Calculated properties

1. ordered Sn0.25Si0.25Ge0.5 (P-4m2), -0.75% biaxial strain parallel to (001): SCAN mean atomic volume 24.5 Å3/atom